compound  symmetry  system  theory  result
β-silicon nitride  -  carbon-on-nitrogen substitution complexed with a germanium-on-silicon substitution (C_N–Ge_Si), charge state -1, C1 symmetry  PBEsol at r2SCAN's lattice  mean distance from C to 2 Si neighbours (for the defect's C) 1.734 Å
zinc-blende Si₀.₅Ge₀.₅  -  carbon in an interstitial position (Cᵢ), an ordered alloy, charge +1, C2v symmetry  RPBE at r2SCAN's lattice  mean distance from C to 2 Si neighbours (for the defect's C, 64-site cell, one k-point) 1.832 Å
quartz (silicon dioxide)  P3₂21  carbon-on-oxygen substitution (C_O), charge state 0, C1 symmetry  PBEsol at r2SCAN's lattice  mean distance from C to 2 Si neighbours (for the defect's C) 1.796 Å